Computed values

| Crystal | Symmetry | Case | Functional | Remark | Result | measured |
|---|---|---|---|---|---|---|
| Hf$_3$TiSe$_8$ | P2/m, #10 | arsenic-for-selenium substitution (site 3 of 4), 1 of 16 replaced | SevenNet-l3i5 (machine-learned potential) | doubtful: it includes the strain energy of another functional's geometry | substitution energy 1.89 eV | - |
| (11-20)-oriented MoN surface | P6$_3$/mmc, #194 | 7.1 Å slab | GGA-PBEsol | - | work function 4.29 eV | MoN (phase not stated): work function = 5.33 eV (capacitor top electrode material) |
| O1-CoO2 | P-3m1 | sheet, 1 layer | LDA+U | - | largest spin moment on one atom 1.060 μB | - |
| (11-20)-oriented NaBiS$_2$ surface | R-3m, #166 | 8.1 Å slab | revPBE | doubtful: it includes the strain energy of another functional's geometry | surface energy 0.28 J/m2 | - |
| MnCoAl$_2$ | - | thin (110)-oriented layer, thickness ≈ 8 Å, Ga substituted for the outermost Al | GGA-PBE | - | net moment 0.76 μB/atom | - |
| BiSbSe$_3$ | Cm, #8 | freestanding sheet, N = 2 layers | CHGNet 0.3.0+D3(BJ) (machine-learned potential) | - | cleavage energy 0.47 J/m2 | - |
| Na$_2$InAgH$_4$O$_4$ | I-42m, #121 | - | MACE-MPA-0 (machine-learned potential) | doubtful: it relaxed to a cell whose proportions differ from the given one's by over 8% | energy of formation -1.06 eV/atom | - |
| (100)-oriented Hf$_2$Ta$_3$ surface | C2/m, #12 | 20.7 Å slab | rev-vdW-DF2 | - | work function 3.55 eV | - |
| HfZrSi$_2$O$_8$ | I-4m2, #119 | aluminum-for-silicon substitution (site 2 of 2), 1 of 6 replaced | SevenNet-l3i5 (machine-learned potential) | - | substitution energy 2.41 eV | - |
| Ge$_3$N$_4$ | I-43d, #220 | bismuth-for-germanium substitution, Bi doping level: 16.7% | optB88-vdW | doubtful | net spin moment of the cell 0.323 μB; largest spin moment on one atom 0.049 μB | - |
| Cd$_2$AsI | P3m1, #156 | freestanding sheet, 1L | PBE+D3(BJ)+SOC | - | ionization energy 4.08 eV | - |
| Cs$_2$GeCS | P-6m2, #187 | - | GGA-PBEsol | doubtful | density of states within about 0.2 eV of the Fermi level 0.590 states/eV per atom | - |